DFT results

Q: What does rev-vdW-DF2 give for hexacarbonyl(tert-butylacetylene)dicobalt adsorbed on pristine Rh(111) (coverage 1.01 per nm², intact) (remark: the same calculation in r2SCAN+rVV10 missed its lab check; partly dissociated, with a bond stretched by over 18%; at best metastable, as a reacted form is lower in r2SCAN+rVV10)?
A: The adsorption energy (negative if bound) is -5.79 eV.

Q: What does r2SCAN+rVV10//rev-vdW-DF2 give for adsorbed H2 on Ir(211) with preadsorbed O at 9.1 atoms/nm² (1.09 nm² cell) (remark: the same calculation in rev-vdW-DF2 missed its lab check on clean surfaces; a pose with a barely broken bond is lower; an adsorbed state may be short-lived; the layer has a lower arrangement that the search missed; the search may have missed a lower arrangement of the layer)?
A: The adsorption energy E_ads (negative = bound) is -0.09 eV.

Task: estimate the RPBE//rev-vdW-DF2 result for Al(CH3)3 on N(CH3)2/Mo(110) at a precoverage of 4.5 N(CH3)2/nm² (1.12 nm² cell) (remark: the same calculation in rev-vdW-DF2 missed its lab check on clean surfaces).
Answer: adsorption energy E_ads (negative = bound) 0.24 eV

Q: What does RPBE//rev-vdW-DF2 give for NO* on p-cymene-precovered Ru(0001) (0.6 cymene/nm²) (1.59 nm² cell, cymene: p-cymene) (remark: the same calculation in rev-vdW-DF2 missed its lab check on clean surfaces)?
A: The adsorption energy E_ads (negative = bound) is -2.27 eV.